Calculated properties

DFT (PBEsol) predicts that a (110)-oriented slab of gallium bismuthide (~9 Å thick, outermost Bi replaced by P) has a nearest-neighbor distance averaged over all atoms of 2.484 Å, a thickness excluding van der Waals radii of 6.236 Å and a substituent–host NN distance in the slab of 2.342 Å.
HSE06+D3(BJ) gives the (0001) surface plane of α-quartz silica (5.5 Å thin film) an ionisation energy of 9.49 eV. When SiO2 (amorphous) is measured, the ionisation energy is 9.4 eV.
MACE-MPA-0 (machine-learned potential) predicts that a neutral O vacancy (next to 1 Ga) in InGaCuO4 [R3m] (28-atom cell, from the pure elements) has a formation energy E_f of 3.05 eV.
DFT-LDA gives the (010) surface plane of monoclinic ZnHg₃Cd₂Te₆ [Cm, monoclinic] (6.7 Å thin film) an ionisation energy of 5.41 eV.
DFT (PBE) gives an ultrathin sheet of trigonal platinum disulfide [P3̄m1, trigonal] (4L) an electron affinity χ of 4.70 eV.
DFT (PBE) predicts that a neutral vacancy on the O sublattice (site 4 of 4) in tetragonal LiNaI₆O₁₆ [P4̄, tetragonal] (24 atoms per supercell) has a mean outward relaxation of the nearest neighbours around the defect of 0.173 Å and a maximum host-atom displacement of 0.792 Å.
PET-OMat-S (machine-learned potential) gives monoclinic Sn₂GeCSi₈ [Cm, monoclinic] an enthalpy of formation of 0.32 eV atom⁻¹.
DFT-LDA gives the (001) surface plane of orthorhombic Ni₂MnGe₂ [Cmcm, orthorhombic] (4.8 Å thin film) (remark: doubtful) a surface energy per unit area of 1.06 J/m^2.